Computed values

We ran r²SCAN+rVV10 on non-crystalline Sn₂₂.₅Zn₁₆.₃O₆₁.₂ (remark: a learned potential made the glass) and found that its harmonic heat capacity (100 K) is 0.179 J/(g K), its harmonic heat capacity (150 K) is 0.262 J/(g K), its harmonic heat capacity (200 K) is 0.326 J/(g K), its harmonic heat capacity (250 K) is 0.373 J/(g K), its harmonic heat capacity (300 K) is 0.408 J/(g K) and its harmonic heat capacity (400 K) is 0.452 J/(g K).